First-principles data

We ran SCAN+rVV10 on the (11-20) facet of LaAuO in R-3m (d_slab = 10.1 Å) (remark: doubtful: it includes the strain energy of another functional's geometry) and found that its surface energy σ is 0.90 J/m2.
We ran HSE06 on the (100) surface of YNiGe2 in Cmcm (8.1 Å film) (remark: doubtful: it includes the strain energy of another functional's geometry) and found that its surface energy σ is 1.37 J/m2.
When the (100) surface of SrRh2As2 in P21/c (8.4 Å film) is calculated with HSE06 (remark: doubtful: it includes the strain energy of another functional's geometry), the surface energy σ is 0.77 J/m2.
When the (10-10) facet of Ti2Rh3Cu in P-3m1 (d_slab = 11.1 Å) is calculated with HISS (remark: doubtful: it includes the strain energy of another functional's geometry), the surface energy σ is 2.55 J/m2.
We ran PBEsol on the (10-10) facet of MgNi in P6_3/mmc (d_slab = 8.6 Å) and found that its surface energy σ is 1.58 J/m2.
We ran HSE06 on the (11-20) facet of SrLaIr2Ga2 in P-3m1 (d_slab = 8.6 Å) (remark: doubtful: it includes the strain energy of another functional's geometry) and found that its surface energy σ is 1.00 J/m2.
When the (010) facet of Ni2Zr3Ge4 in C2/m (d_slab = 8.0 Å) is calculated with PBEsol, the surface energy σ is 1.72 J/m2.
When the (100) facet of CsNa2CuS2 in I4/mmm (d_slab = 4.9 Å) is calculated with PBEsol, the surface energy σ is 0.31 J/m2.
We ran PET-MAD-S 1.6 (machine-learned potential) on the (001) surface of NaSnF2Br in P21/m (7.7 Å film) and found that its surface energy σ is 0.24 J/m2.
When the (11-20) facet of SrCoGe2 in R-3m (d_slab = 4.0 Å) is calculated with PET-OMat-S (machine-learned potential), the surface energy σ is 0.84 J/m2.
We ran HSE06 on the (010) facet of Pb2SnS3 in Pmmn (d_slab = 6.2 Å) and found that its surface energy σ is 0.41 J/m2.
When the (11-20) surface of Co3Al4 in R3m (4.1 Å film) is calculated with HISS (remark: doubtful: it includes the strain energy of another functional's geometry), the surface energy σ is 1.46 J/m2.